Calculated properties

1. a-Si₂N₂O with coverages of 1.7 nm⁻² for NH₂, 3.4 nm⁻² for OH and 3.4 nm⁻² for NH, etch step (*N)(*O)2Si(NH2) + HF(g) → (*O)2SiF(NH2) + *NH (HF breaking the Si-N back bond), at the silicon atom that originally has 1.63 and 1.64 Å Si-O bonds and 1.71 and 1.72 Å Si-N bonds, losing the 1.72 Å bond, 1.18 nm² per cell: RPBE//r2SCAN+rVV10 (remark: not checked against measurements; its edge-sharing tetrahedra may be unusually reactive; one patch of a glass that a learned potential made; one site of one small amorphous model; the surface is metastable, as it has a lower form) reaction energy from separated reactants to product -0.12 eV
2. the reaction Al(CH3CH(CH2)CH3)* → Al* + CH3CH(CH2)CH3* on Al/Ru-terminated RuAl(110): RPBE//rev-vdW-DF2 (remark: this method puts whole depositions too far uphill) reaction energy relative to isolated adsorbed species, without coadsorbate interactions 0.70 eV
3. P2O5-SiO2 glass with an atomic ratio Si:P of 8:1 (model composition Si₃₂P₄O₇₄), reaction P-O + HBr → P-Br + H-O of one molecule with one P-O bond, for one 1.55 Å bond taken as typical, with O (linking 1 P and 1 Si at 152°) displaced from the attacked P (4-fold coordinated by O): PBE0-D3(BJ) on r2SCAN+rVV10 geometries (remark: the same calculation in r2SCAN+rVV10 missed its lab check on reaction energies; the glass is a bond-switching model) net reaction energy E_rxn (reference: molecule in vacuum and empty glass matrix, negative values favorable) 1.18 eV
4. H-covered Ge(110) surface, apart from the reacting sites, reaction CH3* + H* → CH4(g) (recombinative desorption) at two top atoms that face each other across a trough (Ge-CH3 and Sn-H), in-plane supercell area 1.36 nm²: HSE06-D3(BJ)//r2SCAN+rVV10 with a ωB97M-V cluster correction (remark: not checked against measurements) reaction energy including product desorption 1.42 eV, surface reaction energy excluding product desorption 1.13 eV, desorption energy E_des (gaseous product) 0.29 eV
5. hydroxylated α-Al2O3(0001), with 15.3 bridging OH per nm², reaction O-AlH2(NEtMe2)* + H2O → O-AlH(OH)(NEtMe2)* + H2 (co-reactant's ligand exchange; following O-H* + AlH3(NEtMe2) → O-AlH2(NEtMe2)* + H2; the grafted Al is bonded to one O and one OH of the surface), 1.37 nm² cell: rev-vdW-DF2//r2SCAN+rVV10 (remark: not checked against measurements; other bonds change too) reaction energy after desorption of the gaseous product, relative to the separated reactants -1.25 eV, E_rxn with the gaseous product still adsorbed, relative to the separated reactants -1.33 eV, desorption energy E_des (gaseous product) 0.09 eV
6. the reaction CF3C(O)2CC(CF3)O* → CC(CF3)O* + CF3C(O)O* on Ir(100): rev-vdW-DF2 (remark: not checked against measurements) reaction energy relative to isolated adsorbed species, without coadsorbate interactions -0.62 eV
7. SiI₃OCH₃(ads) → SiI₂OCH₃(ads) + I(ads) on HfSi(210) (Si termination, b < c < a setting): optB88-vdW//rev-vdW-DF2 (remark: not checked against measurements; an adsorbate has partly split) reaction energy relative to isolated adsorbed species, without coadsorbate interactions -0.89 eV
8. the reaction H2O* → OH* + H* on Rh(211) precovered with 2.8 CH2CHCH2 per nm², 1.07 nm² cell: rev-vdW-DF2 (remark: not checked against measurements) reaction energy relative to isolated adsorbed species, without coadsorbate interactions -0.24 eV
9. reaction Al(CH3CH(CH2)CH3)2Cl* → Al(CH3CH(CH2)CH3)Cl* + CH3CH(CH2)CH3* on Al/Cu-terminated η2-CuAl(001) (axes b < c < a): r2SCAN+rVV10//rev-vdW-DF2 (remark: this method puts whole depositions too far uphill) reaction energy relative to isolated adsorbed species, without coadsorbate interactions -0.04 eV
10. the reaction CH2CHCH* → CHCHCH* + H* on Si/Ti-terminated C54-TiSi2(131) (axes a < b < c): RPBE//rev-vdW-DF2 (remark: not checked against measurements) reaction energy relative to isolated adsorbed species, without coadsorbate interactions 0.28 eV
11. α-AlF3(01-12) at its fivefold site, ligand transfer F* + HBr → Br* + HF, which hands Br to a top Al atom (originally bonded to 5 F), 1.92 nm² cell: r2SCAN+rVV10 (remark: not checked against measurements; the ligand ends on another atom) ΔE from the most strongly bound state found to the isolated products 1.67 eV
12. the reaction MoF5* → MoF4* + F* on Si-terminated Mo3Si(110) precovered with 17.7 Si per nm², 1.35 nm² cell: RPBE//rev-vdW-DF2 (remark: this method puts whole depositions too far uphill; the surface itself rearranges; the search may have missed a lower arrangement of the layer) reaction energy relative to isolated adsorbed species, without coadsorbate interactions -0.90 eV
13. bixbyite In₂O₃(111) with a bridging hydroxyl coverage of 3.4 OH/nm², reaction O-H* + O-GaMe2* → (O)2GaMe* + CH4 (later ligand exchange; following O-H* + GaMe3 → O-GaMe2* + CH4; the grafted Ga is bonded to one O and one OH of the surface), in-plane supercell area 1.78 nm²: HSE06-D3(BJ)//r2SCAN+rVV10 (remark: not checked against measurements) reaction energy to the separated products at the best site found 0.66 eV
14. a-SiO₂ (1.4 free OH nm⁻²), etch step (*O)SiF3 + HF(g) + NH3(g) → *OH + NH3(g) + SiF4(g) (HF breaking the last Si-O back bond, with NH3 as the proton's relay; once the site has reacted with 2 HF), at the Si atom initially coordinated to three F at 1.56, 1.57 and 1.58 Å and one O at 1.59 Å, breaking the 1.59 Å bond, 1.45 nm² supercell: HSE06-D3(BJ)//r2SCAN+rVV10 (remark: not checked against measurements; one patch of a glass that a learned potential made; one site of one small amorphous model; the product is barely a minimum; the surface is metastable, as it has a lower form) energy of reaction from infinitely separated reactants to surface-bound products prior to desorption -1.04 eV, total desorption energy of the two gaseous products 1.14 eV
15. reaction Ti(N(CH3)2)2Cl* → Ti(N(CH3)2)Cl* + N(CH3)2* on Si/Ti-terminated Ti5Si3(0001): r2SCAN+rVV10//rev-vdW-DF2 (remark: this method puts whole depositions too far uphill; run without spin, with rev-vdW-DF2's change with spin added; the program warned about an electronic state) reaction energy relative to isolated adsorbed species, without coadsorbate interactions -0.12 eV
16. amorphous Si3N4 with 4.3 NH2 and 4.3 NH per nm², etch step (*N)2(*NH)SiF + HF(g) → (*N)(*NH)SiF2 + *NH (HF breaking the Si-N back bond (to *N), with a neighbouring group of the surface as the proton's relay), at the Si that starts bonded to F at 1.61, N at 1.70, N at 1.78 and N at 1.82 Å, whose 1.82 Å bond breaks, 1.16 nm² cell: rev-vdW-DF2//r2SCAN+rVV10 (remark: not checked against measurements; its edge-sharing tetrahedra may be unusually reactive; one patch of a glass that a learned potential made; one site of one small amorphous model; the surface is metastable, as it has a lower form) reaction energy from separated reactants to product -1.85 eV